- t-tellurium, neutral monovacancy, 27-atom cell, from the pure elements: DFT (LDA) (remark: doubtful) ΔEf 1.3 eV [experimental value: Te (P3121): vacancy formation energy = 0.8 eV (single crystal, approximate, from quenched-in acceptor concentration attributed to vacancies, quenching)]
- LiMg₂Ga [Fm3̄m, No. 225], neutral N in an interstitial position, 32-atom cell, from the pure elements: PET-MAD-S 1.6 (machine-learned potential) ΔEf -1.0 eV